Calculated properties

Calculations on ordered InP0.4As0.6(100) [I-4m2] (8.5-Å-thick slab) with DFT (LDA) (remark: doubtful: it includes the strain energy of another functional's geometry) yield an E_surf of 0.68 J m-2.
Calculations on Fe3Mn(0001) [P63/mmc] (3.9-Å-thick slab) with SevenNet-0 (machine-learned potential) yield an E_surf of 1.36 J m-2.
With DFT (LDA), we obtain for the (010) surface of Hf3Rh2CuGaAl2 [Amm2] (12.4 Å film) (remark: doubtful: it includes the strain energy of another functional's geometry) an E_surf of 2.60 J m-2.
Calculations on Cl6CsMgTl(11-20) [P312] (9.9-Å-thick slab) with DFT-HSE06 yield an E_surf of 0.14 J m-2.
With HISS, we obtain for CoNb8(100) [I4/mmm] (4.8-Å-thick slab) (remark: doubtful: it includes the strain energy of another functional's geometry) an E_surf of 2.38 J m-2.
With PET-OMat-S (machine-learned potential), we obtain for AuPt2Sr6(11-20) [P-31m] (7.4-Å-thick slab) an E_surf of 0.45 J m-2.
Calculations on the (100) surface of BaAuNiSn2 [P4/nmm] (9.4 Å film) with r2SCAN+rVV10 yield an E_surf of 0.93 J m-2.
Calculations on BiYZr(100) [P4/nmm] (8.6-Å-thick slab) with N12 (remark: doubtful: it includes the strain energy of another functional's geometry) yield an E_surf of 1.37 J m-2.
Calculations on the (001) surface of KInS [Cmcm] (6.0 Å film) with TM (remark: doubtful: it includes the strain energy of another functional's geometry) yield an E_surf of 0.28 J m-2.
With DFT-r2SCAN, we obtain for Ti4W(010) [P21/m] (4.6-Å-thick slab) an E_surf of 2.14 J m-2.
With PET-MAD-S 1.6 (machine-learned potential), we obtain for MoPtTiV(110) [F-43m] (8.7-Å-thick slab) an E_surf of 2.53 J m-2.
With DFT-PBEsol, we obtain for In2Ir2Sr(100) [I4/mmm] (9.0-Å-thick slab) an E_surf of 1.11 J m-2.
With SevenNet-0 (machine-learned potential), we obtain for the (101) surface of Cs2RuO2Cl4 [I4/mmm] (11.6 Å film) an E_surf of 0.05 J m-2.
Calculations on Co3Fe(100) [I4/mmm] (7.0-Å-thick slab) with DFT-PBEsol yield an E_surf of 2.93 J m-2.
With HISS+SOC, we obtain for CdHg2SeTe2(100) [Imm2] (9.0-Å-thick slab) (remark: doubtful: it includes the strain energy of another functional's geometry) an E_surf of 0.21 J m-2.
With DFT-r2SCAN, we obtain for MgN2Zr(100) [Pnma] (9.6-Å-thick slab) an E_surf of 1.54 J m-2.